First-principles data

hybrid DFT (HSE06) gives RbAg2AsO4 in No. 121 a volume of 16.4 Å³ per atom.